PTa (space group I41md, No. 109), freestanding 1.14 nm (001) film, 8 atomic planes, different top and bottom terminations (top: Ta), ordered array of 9 H adatoms per nm² on the upper surface, at 300 K, current flow in the poorer-conducting in-plane ⟨100⟩ direction / PBEsol + non-self-consistent spin-orbit coupling on rescaled r²SCAN geometries (remark: not checked against measurements; for the clean film: functionals differ widely on its moments) / ratio to the clean film's ballistic conductance (along the same crystal direction): 0.709